Calculated properties

vdW-DF2 gives benzene adsorbed on bare Ir(111) (undissociated, 0.98 molecules/nm²) a length of the shortest adsorbate-to-surface C-Ir bond of 2.27 Å.